Simulation summary

compound & method & remark & p-type Schottky barrier [eV] \\
\hline
crystalline Ta3MoN4 on amorphous HfSiO4 with 7 O/nm² between them & r2SCAN with HSE06 band edges & a learned potential made the glass; doubtful & 2.958 \\
1L BiOI supported on Pd (100) & r2SCAN+rVV10 with HSE06 band edges & this method failed a lab check: a barrier's change between two contacts, against spectra & 2.303 \\
largely disordered IrSr gate electrode on a-Al2O3, with 7 interfacial O atoms per nm² & r2SCAN with HSE06 band edges & a learned potential made the glass; doubtful & 4.877 \\
SrY on amorphous SiO2 & r2SCAN with HSE06 band edges & a learned potential made the glass; doubtful & 6.305 \\